CePtSi (No. 109), 3 GPa by r2SCAN -> volume change -2.236 %
In$_3$Se$_4$ (No. 166), 4 GPa by r2SCAN+D3(BJ) -> volume change -7.458 %
CuGe$_4$Se$_3$Te$_2$ (No. 107), 1 GPa by r2SCAN -> volume change -2.027 %
C$_{22}$H$_{18}$O$_2$ (No. 2), 3 GPa by rVV10 -> volume change -12.79 %
Cd$_2$Zn$_3$Se$_3$Te$_2$ (No. 160), 1 GPa by HSE06 -> volume change -1.892 %
Y$_3$AlO$_6$ (No. 146), 6 GPa by PBEsol -> volume change -3.807 %
Ta2HfS2Se4 (P3m1), at 3 GPa by r2SCAN+D3(BJ) -> volume change -6.152 %
CTe$_2$ (No. 136), 2 GPa by r2SCAN+D3(BJ) -> volume change -15.43 %
Cr$_5$Ir (No. 123), 4 GPa by PBEsol -> volume change -1.371 %
H8TiN2F6 (P-3m1), at 3 GPa by HSE06+D3 -> volume change -7.206 %
C$_5$N$_4$ (No. 161), 3 GPa by HSE06+D3 -> volume change -17.80 %
Mg2SnHg2S5 (R3m), at 12 GPa by r2SCAN -> volume change -11.59 %